Simulation summary

Crystal  Space group  Method  Result
Al4HfSc  F-43m  r2SCAN  Al–Al nearest-neighbor distance 2.64 Å; distance between the nearest hafnium and aluminum atoms 3.10 Å; distance between the nearest scandium and aluminum atoms 3.10 Å
BaNa4Sb2  R-3m  r2SCAN+rVV10  in-plane (ab) hole effective mass 1.5 m0; m*h,∥c 0.34 m0
Ga2HgCaCl8  R-3  r2SCAN+rVV10  Bader partial charge averaged over Ca sites 1.62 e; Bader partial charge averaged over Hg sites 0.02 e; Bader partial charge averaged over Ga sites 1.67 e; Bader partial charge averaged over Cl sites -0.62 e
CaPdIn2  Cmcm  r2SCAN  unscreened Drude plasma energy 4.86 eV; smallest principal value of unscreened ħω_p 4.16 eV; energy of the lowest-lying plasmon 11.78 eV; localised surface plasmon Q factor (−ε1/ε2) for 633 nm light 0.23; opaque-surface solar absorptance α_sol 39 %; T_vis of a 10 nm film 28 %
Bi2SnIn3Ca3  P-62m  r2SCAN+rVV10  Bader partial charge averaged over Ca sites 1.39 e; Bader partial charge averaged over In sites -0.27 e; Bader partial charge averaged over Sn sites -0.72 e; Bader partial charge averaged over Bi sites -1.32 e
RuCrGaO6  P42nm  r2SCAN+U  unsigned quadrupole coupling constant (QCC) of Cr 25.4 MHz; frequency of the uppermost Cr NQR line 12.9 MHz; principal component of the electric field gradient at the ruthenium site -3.28 ×10²¹ V/m²; (Vxx − Vyy)/Vzz at the Ru site 0.81; unsigned quadrupole coupling constant (QCC) of Ru 36.4 MHz; frequency of the uppermost Ru NQR line 9.95 MHz
NiHfB4  Pbam  r2SCAN  principal component of the electric field gradient at the hafnium site -3.59 ×10²¹ V/m²; (Vxx − Vyy)/Vzz at the Hf site 0.99; unsigned quadrupole coupling constant (QCC) of Hf 293 MHz; frequency of the uppermost Hf NQR line 56.1 MHz; principal component of the electric field gradient at the nickel site 3.05 ×10²¹ V/m²; (Vxx − Vyy)/Vzz at the Ni site 0.38
RbSeH·H2O  Cmc21  r2SCAN+rVV10  electron effective mass along a 0.36 m0; electron effective mass along [010] 0.39 m0; electron mass parallel to the c-axis 0.41 m0
ZnBiKSe3  P21/m  r2SCAN+rVV10  energy above the hull (EAH) 39 meV per atom; cohesive energy per atom 3.07 eV atom⁻¹; crystallographic density Dx 5.20 g/cm³; DFT+SOC formation energy -0.806 eV atom⁻¹
Zn5Pd5Y2  Pmmm  r2SCAN  colour parameter L* 80; CIELAB red-green coordinate a* 2; yellowness (b*) 13; chroma in the CIE L*a*b* colour space 13
Nb2Mn3ZnO9  P3c1  r2SCAN+U  m*_DOS (electrons) 0.51 m0; effective DOS Nc (T = 300 K) 9.3e+18 per cm³; separation between the lowest conduction band and the next one of the same spin 0.14 eV; energy distance to the bottom of the conduction band of opposite spin 0.16 eV; effective mass (holes) 3.9 m0; hole DOS mass mdh 3.9 m0
PaCdI2F6  Cmmm  r2SCAN+rVV10  theoretical energy band gap 0.00 eV
Sn2Pd4Mg3  P-3m1  r2SCAN  Pd 4d orbital occupancy per atom 9.5; normalized first moment of the occupied Pd 4d projected density of states about EF -3.33 eV; Sn 5s orbital occupancy per atom 1.5; normalized first moment of the occupied Sn 5s projected density of states about EF -7.99 eV; Sn 5p orbital occupancy per atom 3.3; normalized first moment of the occupied Sn 5p projected density of states about EF -3.59 eV
Rh3InNa4O8  R-3m  HSE06  theoretical energy gap including spin-orbit interaction 3.19 eV
Zn3AgSc2  Fmmm  r2SCAN  400–700 nm absorption cross section per volume of a sphere in water in the small-particle limit 25 μm²/μm³; 700–1350 nm absorption cross section per volume of a sphere in water in the small-particle limit 6.0 μm²/μm³
SnRh2La6  C2/m  r2SCAN  R(450 nm) 52 %; R(550 nm) 55 %; R(633 nm) 58 %; R(650 nm) 58 %